Computed values

CaSiP2 (I-42d), (001) surface, ending in half a plane of P over CaSi, from the bulk band edges by DFT (r2SCAN) → electron affinity 3.20 eV